DFT results

formula; space group; case; theory; length of the most stretched Ti–N bond at 0% tensile strain [Å]; length of the most stretched Ti–N bond at 1% tensile strain [Å]; length of the most stretched Ti–N bond at 2.5% tensile strain [Å]; length of the most stretched Ti–N bond at 5% tensile strain [Å]; length of the most stretched Ti–N bond at 7.5% tensile strain [Å]; length of the most stretched Ti–N bond at 10% tensile strain [Å]
TiN (titanium nitride); Fm-3m; periodically ordered alloy containing 1 Sc_Ti per 8 Ti lattice sites, neutral Ti7ScN8 cell of symmetry Fm-3m, in tension along [100], other stresses relaxed; DFT (r2SCAN); 2.096; 2.117; 2.149; 2.203; 2.257; 2.311